Computed values

| crystal | space group | method | remark | result |
|---|---|---|---|---|
| Na₃CrP₂ | Ibam, no. 72 | r2SCAN+rVV10 | - | largest atomic magnetic moment 2.81 Bohr magnetons; magnetisation μ0M 0.27 T; abs((N_↑ − N_↓)/(N_↑ + N_↓)) at EF 100 %; energetic preference for ferromagnetism over the lowest-lying alternative ordering 7.8 meV per magnetic atom |
| Cs₂RhO₂ | Immm, no. 71 | DFT (r2SCAN) | the magnetic order is undecided | largest atomic magnetic moment 0.57 Bohr magnetons; magnetisation μ0M 0.11 T; abs((N_↑ − N_↓)/(N_↑ + N_↓)) at EF 100 %; energetic preference for ferromagnetism over the lowest-lying alternative ordering 1 meV per magnetic atom |
| MnThN₃ | Pm-3m, no. 221 | DFT (r2SCAN) | - | largest atomic magnetic moment 2.12 Bohr magnetons; magnetisation μ0M 0.00 T; abs((N_↑ − N_↓)/(N_↑ + N_↓)) at EF 0.0 %; energetic preference for ferromagnetism over the lowest-lying alternative ordering -139.3 meV per magnetic atom |
| Ni(NH₃)₂Br₂ | Imm2, no. 44 | r2SCAN+rVV10 | - | largest atomic magnetic moment 1.49 Bohr magnetons; magnetisation μ0M 0.00 T; energetic preference for ferromagnetism over the lowest-lying alternative ordering -102.3 meV per magnetic atom |
| La₂Fe₂P₂N | C2/m, no. 12 | DFT (r2SCAN) | - | largest atomic magnetic moment 2.34 Bohr magnetons; magnetisation μ0M 0.00 T; abs((N_↑ − N_↓)/(N_↑ + N_↓)) at EF 0.0 %; energetic preference for ferromagnetism over the lowest-lying alternative ordering -58 meV per magnetic atom |
| Mn₂FeCl₆ | C2/m, no. 12 | r2SCAN+U+rVV10 | - | largest atomic magnetic moment 4.49 Bohr magnetons; magnetisation μ0M 0.00 T; energetic preference for ferromagnetism over the lowest-lying alternative ordering -1 meV per magnetic atom |
| SrMo₂O₄ | Cmcm, no. 63 | r2SCAN+U | - | largest atomic magnetic moment 1.65 Bohr magnetons; magnetisation μ0M 0.00 T; energetic preference for ferromagnetism over the lowest-lying alternative ordering -134 meV per magnetic atom |
| InVF₆ | Imma, no. 74 | r2SCAN+U | - | largest atomic magnetic moment 1.54 Bohr magnetons; magnetisation μ0M 0.00 T; energetic preference for ferromagnetism over the lowest-lying alternative ordering -3 meV per magnetic atom |
| Sr₂Cu₃O₄Br₂ | I4/mmm, no. 139 | r2SCAN+rVV10 | - | largest atomic magnetic moment 0.66 Bohr magnetons |
| TcMn₆Ir₆ | P4/m, no. 83 | DFT (r2SCAN) | - | largest atomic magnetic moment 3.48 Bohr magnetons; magnetisation μ0M 0.00 T; abs((N_↑ − N_↓)/(N_↑ + N_↓)) at EF 0.0 %; energetic preference for ferromagnetism over the lowest-lying alternative ordering -190 meV per magnetic atom |
| TiVNi₂Ga₂ | P6₃/mmc, no. 194 | DFT-PBE | - | largest atomic magnetic moment 1.12 Bohr magnetons; magnetisation μ0M 0.00 T; abs((N_↑ − N_↓)/(N_↑ + N_↓)) at EF 0.0 %; energetic preference for ferromagnetism over the lowest-lying alternative ordering -8 meV per magnetic atom |
| Ni3MnFe2O8 | R-3m | r2SCAN+U | - | largest atomic magnetic moment 3.68 Bohr magnetons; magnetisation μ0M 0.08 T; energetic preference for ferromagnetism over the lowest-lying alternative ordering -142 meV per magnetic atom |